ordered ScPt₂Sn₀.₅Si₀.₅ (Amm2) by r2SCAN meta-GGA -> unscreened plasma energy of free electrons 3.70 eV, least unscreened plasma energy over polarisations 1.92 eV, lowest plasmon 13.16 eV, sunlight absorbed by an opaque piece 49 %, daylight through a 10 nm film 23 %, width of hyperbolic range 0.34 eV
tetragonal pentatungsten trisilicide by r2SCAN meta-GGA -> reflectance (450 nm) 51 %, reflectance (550 nm) 52 %, reflectance (633 nm) 58 %, reflectance (650 nm) 59 %